{"compound": "rock salt AlAs", "method": "PET-OMAD-S (machine-learned potential)", "energy difference ΔE with respect to the zincblende phase [meV/atom]": 203.5}
{"compound": "NiAs-type BeTe", "space_group": "#194", "method": "DFT (LDA)", "remark": "doubtful: it includes the strain energy of another functional's geometry", "energy difference ΔE with respect to the zincblende phase [meV/atom]": 445.8}